Calculated properties

LaAt$_3$, two-dimensional (2D) nanosheet by r2SCAN → CBM depth below vacuum 3.6 eV
Hf3RhCo2 [P4/mmm], (110) surface, 8.9 Å film by PBEsol → specific surface energy 1.8 J/m^2